DFT results

Mg2TiNb2In (space group No. 8), periodic 2/2 multilayer by v2-sregTM -> density of states within about 0.4 eV of the Fermi level 0.804 states/eV per atom
TaCuNiPd (space group No. 11), periodic 1/1 multilayer by PBEsol -> density of states within about 0.4 eV of the Fermi level 0.573 states/eV per atom
Zr2Ta2SeSTe6 (space group No. 156), periodic 1/1 multilayer by rev-vdW-DF2 -> density of states within about 0.4 eV of the Fermi level 0.465 states/eV per atom
Ag2SnAsSe4 (space group No. 1) by optB88-vdW -> density of states within about 0.4 eV of the Fermi level 0.390 states/eV per atom
CuNiZn2Ge (space group No. 10), periodic 1/1 multilayer by HSE06 -> density of states within about 0.4 eV of the Fermi level 0.213 states/eV per atom
Nb3TaTiMo2 (space group No. 166), periodic 2/2 multilayer by LDA -> density of states within about 0.4 eV of the Fermi level 1.074 states/eV per atom
TiCoB3 (space group Cmcm) by r2SCAN+rVV10 -> density of states within about 0.4 eV of the Fermi level 0.244 states/eV per atom
La2Pt2CuAuZn4 (space group No. 115), periodic 1/1 multilayer by mBEEF -> density of states within about 0.4 eV of the Fermi level 0.533 states/eV per atom
Nb2S3 (space group No. 11) by TASK (remark: doubtful: the cell's symmetry or starting geometry may have kept it from a lower structure) -> density of states within about 0.4 eV of the Fermi level 0.426 states/eV per atom
TlSnBi (space group No. 156) by optB86b-vdW -> density of states within about 0.4 eV of the Fermi level 0.499 states/eV per atom
Mg2Au4AlGa (space group P-3m1), 1 + 1 superlattice by PBEsol+D3(BJ) -> density of states within about 0.4 eV of the Fermi level 0.209 states/eV per atom
K2NbCl2Br4 (space group C2/m) by PBEsol -> density of states within about 0.4 eV of the Fermi level 0.745 states/eV per atom
AgCu (space group No. 65) by HSE06 -> density of states within about 0.4 eV of the Fermi level 0.212 states/eV per atom
Ti2Ni2SiGe (space group P21/m), 2 + 2 superlattice by r2SCAN+rVV10 -> density of states within about 0.4 eV of the Fermi level 0.476 states/eV per atom
Au3GaTe2Se2 (space group No. 42), periodic 1/1 multilayer by WC -> density of states within about 0.4 eV of the Fermi level 0.474 states/eV per atom
TaMnNi2 (space group I4/mmm) by r2SCAN-L -> density of states within about 0.4 eV of the Fermi level 0.684 states/eV per atom, spin polarisation near the Fermi level -36.63 %, largest spin moment on one atom 2.492 μB
VWB2 (space group No. 44) by SCAN -> density of states within about 0.4 eV of the Fermi level 0.459 states/eV per atom
AgInSeS (space group R-3m), 2 + 2 superlattice by PBEsol (remark: doubtful: the average over energy may be far from the value at the Fermi level itself, and can even change the other way) -> density of states within about 0.4 eV of the Fermi level 0.311 states/eV per atom
HfZr6In (space group No. 187) by N12-SX -> density of states within about 0.4 eV of the Fermi level 0.602 states/eV per atom
TaNbCrMoC2 (space group No. 156), periodic 1/1 multilayer by LDA -> density of states within about 0.4 eV of the Fermi level 0.471 states/eV per atom
ScInAl2Sb4 (space group P3m1), 1 + 1 superlattice by MS0 -> density of states within about 0.4 eV of the Fermi level 0.302 states/eV per atom
Fe2CoAl4 (space group No. 139) by LAK (remark: doubtful: the average over energy may be far from the value at the Fermi level itself, and can even change the other way) -> density of states within about 0.4 eV of the Fermi level 0.694 states/eV per atom
Zr2Ir4SnSi (space group No. 38), periodic 1/1 multilayer by vdW-DF-cx -> density of states within about 0.4 eV of the Fermi level 0.561 states/eV per atom
CaUSi4 (space group No. 119), periodic 1/1 multilayer by WC -> density of states within about 0.4 eV of the Fermi level 1.155 states/eV per atom, spin polarisation near the Fermi level 36.55 %, largest spin moment on one atom 1.646 μB
ZrSnS2Te2 (space group No. 8) by r2SCAN+D3(BJ) -> density of states within about 0.4 eV of the Fermi level 0.265 states/eV per atom
Ta3Al (space group No. 63) by optB86b-vdW -> density of states within about 0.4 eV of the Fermi level 0.617 states/eV per atom
BaMg2CuIn (space group No. 107) by vdW-DF-cx -> density of states within about 0.4 eV of the Fermi level 0.733 states/eV per atom
rutile NbO2 by vdW-DF-cx -> density of states within about 0.4 eV of the Fermi level 0.471 states/eV per atom
La2Ni2Sn2SiGe (space group Amm2), 1 + 1 superlattice by HSE06 -> density of states within about 0.4 eV of the Fermi level 0.306 states/eV per atom
orthorhombic TaNi3 by TM -> density of states within about 0.4 eV of the Fermi level 0.621 states/eV per atom
WB2 (space group No. 166) by r2SCAN+rVV10 -> density of states within about 0.4 eV of the Fermi level 0.266 states/eV per atom
PdAu (space group No. 164), periodic 3/3 multilayer by TPSS -> density of states within about 0.4 eV of the Fermi level 0.785 states/eV per atom